Calculated properties

the gas-phase dissociation SiCl2(NEt2)⁻ → SiCl(NEt2) + Cl⁻ was studied in ωB97M-V//ωB97X-D3(BJ) (remark: not checked against measurements), where its dissociation energy at 0 K equals 1.40 eV.

Within ωB97M-V//ωB97X-D3(BJ), the gas-phase dissociation [(GaBr3)2]⁻ (rearranged) → GaBr3⁻ + GaBr3 (remark: not checked against measurements) is found to have a dissociation energy at 0 K of 1.29 eV.